Au3Bi5Sb [P31m] by PBEsol -> calculated bandgap 0.00 eV
Ga1 Y1 Zn2, film with its surfaces parallel to the (10-10) planes, thickness: approx. 7 Å, indexing: ordered cell, substitution: La for outermost Y by SG4 -> calculated bandgap 0.00 eV
BaSr3Zn2 [C2/m], (110) surface, 4.3 Å film by HSE06 -> calculated bandgap 0.00 eV
rhombohedral As2 Cs5 Cu1 (10-10) [#166], thickness t = 7.1 Å by HSE06 -> calculated bandgap 0.00 eV
cubic In1 S4 Se4 Ta4 (001) [#216], thickness t = 15.6 Å by r2SCAN+SOC -> calculated bandgap 0.00 eV
monoclinic Cr4 Fe1 [#12] by HSE06 -> calculated bandgap 0.00 eV
monoclinic Co1 P1 S1 (001) [#14], thickness t = 13.3 Å by HSE06 -> calculated bandgap 1.04 eV; vs experimental value: bulk Co1 P1 S1 (pyrite-type derivative, tetragonal): band gap 0.4 eV (298 K)
trigonal Mn3 Pt1 Rh2 (10-10) [#164], thickness t = 3.7 Å by PBEsol -> calculated bandgap 0.00 eV
Ir4Al [I4/m], (101) surface, 9.7 Å film by LDA -> calculated bandgap 0.00 eV
La3PdSn3Ge2 [P-62m] by HSE06 -> calculated bandgap 0.00 eV
rhombohedral Ag1 Cl3 Sn1 (10-10) [#148], thickness t = 4.1 Å by MGGAC -> calculated bandgap 3.83 eV
Sc2In3GaN6 [C2/m], (100) surface, 4.8 Å film by HISS+SOC (remark: doubtful: so small a gap may close between the k-points) -> calculated bandgap 0.05 eV
WC-type NbN [P-6m2] by HSE06 -> calculated bandgap 0.00 eV; vs experimental value: NbN (δ, cubic, Fm-3m): band gap 0 eV (a metal, no gap)
triclinic ordered Ba0.75Sr0.25LaNSe [#1] by r2SCAN -> calculated bandgap 1.52 eV
hexagonal Pd1 Sb1 Sr1 (11-20) [#194], thickness t = 4.5 Å by PBEsol -> calculated bandgap 0.00 eV
monoclinic Bi1 Os1 Se1 (010) [#14], thickness t = 12.8 Å by rev-vdW-DF2 -> calculated bandgap 0.19 eV